First-principles data

At the PBEsol level, FeCuIr4Se8 [F-43m, no. 216] (remark: not the ground state) shows a density of states within about 0.4 eV of the Fermi level of 0.490 states/eV per atom, a spin polarisation near the Fermi level of -16.82 % and a largest spin moment on one atom of 2.941 μB.
At the r2SCAN level, NbWAl10 [P312, no. 149] (remark: doubtful) shows a density of states within about 0.4 eV of the Fermi level of 0.281 states/eV per atom.
According to LAK, WMoN2 [P-6m2, no. 187] (P-6m2 order with 62% unlike pairs) has a density of states within about 0.4 eV of the Fermi level of 0.535 states/eV per atom.
At the PBE level, Mo4Cr4CN7 [P3m1] (+2.4% biaxial strain in the (0001) plane) (remark: doubtful) shows a density of states within about 0.4 eV of the Fermi level of 0.626 states/eV per atom, an energy relative to the unstrained cell of 20.73 meV/atom and a mean in-plane stress, positive in tension of 14.51 GPa.